Computed values

orthorhombic NiPdCoMn (space group #25), (110) surface, 8.6 Å film by AM05 -> magnetic moment 1.60 μ_B/atom
Sn$_2$GeTe$_3$Se$_3$, freestanding sheet by r2SCAN (remark: doubtful) -> electron work function 5.28 eV
Cu3Se2 (space group Cm), Cl substituting for Se, 1 in 12 by WC (remark: doubtful: it includes the strain energy of another functional's geometry) -> substitution energy E$_{sub}$ -0.15 eV
MgAg2Cd (space group Fm-3m), (110) surface, 9.3 Å film by MACE-MPA-0 (machine-learned potential) -> surface energy per unit area 0.72 J/m^2
B2 IrAl (space group Pm-3m) by PET-OMAD-S (machine-learned potential) -> cell volume per atom 13.4 Å3/atom
monoclinic ordered Hf$_{0.5}$Zr$_{0.5}$O$_2$ (space group #7) by PBEsol -> theoretical maximum bandgap in the neighbourhood of the Fermi energy 3.763 eV, theoretical energy gap between occupied and unoccupied states 3.763 eV
cubic Hf$_4$C$_3$N (space group #221), O$_\text{i}$[0] center, 32-atom cell, from the pure elements by PBEsol -> formation energy 0.65 eV
In6Ga6As2PSb9 (space group P1) by PET-MAD-S 1.6+D3(BJ) (machine-learned potential) -> VRH shear modulus G 26.75 GPa, Hill Young's modulus E$_H$ 68.20 GPa, Γ-point frequency of the computational cell's topmost phonon branch 317.3 cm-1, ΔH$_{mix}$ relative to In$_2$Ga$_2$AsSb$_3$ (Cm) and In$_2$Ga$_2$PSb$_3$ (Cm) -0.018 meV/atom, isotropic Poisson ratio (VRH) 0.275, empirical Vickers hardness estimate 4.040 GPa
rhombohedral ordered AlP$_{0.5}$Sb$_{0.125}$As$_{0.375}$ (space group #160) by SevenNet-l3i5 (machine-learned potential) -> enthalpy of formation -0.50 eV atom⁻¹
GaAl2As3 (space group Imm2), neutral Al interstitial, 30-atom cell, from the pure elements by PBEsol -> formation energy 3.04 eV
chalcopyrite-type SnZnSb$_2$, (110) surface, 8.9 Å film by PBEsol (remark: doubtful: the gap is so narrow that the bands may be crossed or inverted) -> theoretical bandgap energy 0.03 eV; vs experiment: bulk SnZnSb2 (chalcopyrite, I-42d): band gap 0.4 eV
monoclinic TiSc$_2$SiO$_7$ (space group #8), (010) surface, 4.3 Å film by PBEsol -> theoretical bandgap energy 3.26 eV